First-principles data

In7Te (Fm-3m), neutral In on the Te site (InTe), calculated in a cell of 32 atoms / DFT-PBEsol / N(E) within ~0.4 eV of E_F 0.438 states/eV per atom
Ca4Zr3TaN8 (R-3m), O substituting for N (next to 3 Ca and 3 Zr), 1 in 16 / r²SCAN+D3(BJ) / N(E) within ~0.4 eV of E_F 0.166 states/eV per atom
Hf4NbC4 (I4/m) / TASK / N(E) within ~0.4 eV of E_F 0.362 states/eV per atom
Ra2ScPtO6 (Fm-3m), neutral Pt monovacancy (VPt), calculated in a cell of 40 atoms / DFT-HSE06 / N(E) within ~0.4 eV of E_F 0.518 states/eV per atom